According to DFT-PBEsol, a Ni-for-Ga substitution (Ni_Ga) in zinc-blende GaAs (charge -1, 2 unpaired electrons) (remark: its small supercell probably lowers the symmetry; from a small supercell, whose images affect the defect strongly) has a distance from Ni to As (the 4 nearest As) of 2.31 Å.